DFT results

When a C atom (bonded to 3 H and Zn) of intact adsorbed ZnMe2 on hydroxylated monoclinic HfO₂ (1̄11) facet with 2.3 terminal OH and 2.3 μ-OH groups per nm² (coverage 0.76 per nm²) is calculated with r2SCAN+rVV10, the length of the shortest carbon–hydrogen bond is 1.09 angstrom, the d_max(C–H) is 1.10 angstrom, the d(C–Zn) is 1.95 angstrom and the height above the topmost non-hydrogen atom of the adsorbate-free surface is 1.2 angstrom.

When the reaction Al(EtCp)Cl2* → AlCl2* + (EtCp)* on Al/Ru-terminated RuAl(110) is calculated with r2SCAN+rVV10//rev-vdW-DF2 (remark: the same calculation in rev-vdW-DF2 missed its lab check; the slab's lower magnetic state isn't used), the apparent activation barrier, referenced to the gas-phase reactant is -3.27 eV.

When the ligand transfer F* + BCl3 → Cl* + BFCl2, which hands Cl to a top Sc atom (originally bonded to 5 F; already with 2 Cl in place of as many F) on ScF₃(100) surface at its five-coordinated site (1.62 nm² cell) is calculated with ωB97M-V//r2SCAN+rVV10 (remark: not checked against measurements), the pre-reaction adsorption energy, negative for a bound state is -1.31 eV.

When a (111)-oriented BaTiO₃/BaSnO₃ perovskite superlattice (3 and 1 cation planes in turn, stress-free, space group C2) is calculated with DD-PBE0 on r2SCAN+rVV10 geometries (remark: not checked against measurements), the calculated energy gap is 3.95 eV.

When V-doped 2H-MoTe₂ (P63/mmc, 12.5% of Mo sites substituted, 1.6×10²¹ cm⁻³) (bulk layered crystal, periodic array of neutral dopants, at the undoped r2SCAN+rVV10 lattice, no spin-orbit coupling) is calculated with HSE06 on r2SCAN+rVV10 geometries (remark: not checked against measurements), the conduction-band shift ΔEc relative to the undoped crystal, aligned at the host cores is 0.053 eV, the spectral weight PKm(k) of the conduction band edge state is 86 %, the percentage contribution of vanadium to the conduction band minimum (CBM) is 12 % and the spin splitting at the bottom of the conduction band (E_minority − E_majority) is 0.192 eV.

We ran r2SCAN+rVV10 on r2SCAN geometries on ordinary-density a-SiO₂ from a bond-switching model, with one extra La atom (mean over cells' lowest sites) (remark: not checked against measurements; the glass is a bond-switching model) and found that its (3+/2+) thermodynamic transition level above the valence band edge is 2.20 eV, its (2+/+) thermodynamic transition level above the valence band edge is 2.55 eV and its (+/0) thermodynamic transition level above the valence band edge is 4.99 eV.

We ran r2SCAN on cleavage on the (111) plane of AlAs in F4̄3m (cut between atomic planes 2.46 Å apart, with Al outermost on one side and As on the other) (remark: not checked against measurements; may depend on the slab's thickness) and found that its Griffith work of fracture after relaxation in a 1×1 in-plane cell (both fracture surfaces together) is 3.05 J m-2, its sum of the unrelaxed surface energies of the two cleavage faces (γ1 + γ2) is 3.14 J m-2 and its rigid separation energy per cut bond is 2.74 eV.

When perovskite BaTiO3 with 1 Y for Ba and 1 Al for Ti in 8 formula units (one quasi-random cell, stress-free, space group Cm, pseudocubic axes a ≤ b ≤ c, single domain at 0 K and fixed strain) is calculated with r2SCAN+rVV10 with PBEsol's Born charges and ε∞ (remark: this method missed its lab check; the cell is polar, so this may be a frozen ferroelectric's response), the smallest eigenvalue of the static dielectric tensor is 38.6, the principal static dielectric constant ε2 (ε1 ≤ ε2 ≤ ε3) is 125 and the maximum principal static relative permittivity is 148.

When a Zr dopant on an Al site (Zr_Al) in Al₂MgO₄ spinel is calculated with r2SCAN with HSE06 band edges (remark: this method missed its lab check on levels), the ZPL for capture of a valence-band hole (initial charge state 0) is 5.80 eV, the reorganisation energy λ for hole capture by a centre of charge 0 is 1.35 eV, the average phonon energy for hole capture in charge state 0 is 79 meV, the lower bound on the Huang–Rhys factor S for hole capture in charge state 0 is 17.1, the crossing-point barrier for nonradiative multiphonon hole capture by the center in charge state 0 is 3.67 eV and the full width at half maximum of the emission band at 300 K for hole capture at charge 0 is 0.81 eV.

We ran HSE06 on Pd in an interstitial position (Pdᵢ) in cubic Sc₂O₃ (in the lowest form on its migration path) (remark: a rival form or path lies close; not checked against measurements) and found that its P_min (q = 0), lowest principal value of the elastic dipole tensor Pij (P > 0 for expansion) is 6.8 eV, its intermediate principal elastic dipole component, charge 0 (sign convention: positive = expansive) is 21.5 eV and its maximum eigenvalue of the elastic dipole tensor Pij for q = 0 (positive = expansive) is 21.5 eV.

We ran PBEsol on the step along [1-10] on the (110) surface of Ir in Fm3̄m (unreconstructed, one layer high, from the vicinal (3 3 -1) surface with terraces 5.8 Å wide, for the Ir atom with 9 neighbours within 3.25 Å) and found that its outward displacement from the bulk position normal to the vicinal surface is -0.07 angstrom, its average relative bond-length change Δd/d_bulk is -1.6 % and its occupied d-band center relative to the Fermi level is -3.38 eV.

When C on Be's site in wurtzite BeO in P63mc (charge -2, C relaxed off the site, like an interstitial beside a vacancy, no free-carrier scattering, averaged over directions) is calculated with HSE06 (partly with r2SCAN force constants) + T-matrix and Boltzmann transport (remark: the same calculation in r2SCAN missed its lab check on dopants that give free carriers; the defect's scattering is probably a little low), the 300 K lattice thermal conductivity at a defect density of 1E17 cm-3 is 381 W/mK, the lattice thermal conductivity at 300 K for a defect concentration of 1 × 10¹⁸ cm⁻³ is 372 W/mK, the κph (T = 300 K, n_def = 1 × 10¹⁹ cm⁻³) is 301 W/mK, the lattice thermal conductivity at 300 K for a defect concentration of 1 × 10²⁰ cm⁻³ is 128 W/mK and the lattice thermal conductivity (LTC) with 1 × 10^21 defects/cm^3 at T = 300 K is 37.1 W/mK.